{"formula": "monoclinic ZrNbCu2Sn4", "sg": "No. 8", "xc": "HSE06", "remark": "doubtful: it includes the strain energy of another functional's geometry", "enthalpy of formation [eV/atom]": -0.2}
{"formula": "orthorhombic ScPtAuCu", "sg": "No. 47", "case": "ε_biax = +2.25% in the (001) plane, all other strains zero", "xc": "LAK", "N(E) within ~0.2 eV of EF [states/eV per atom]": 0.626, "average Fermi velocity [10⁵ m/s]": 4.314}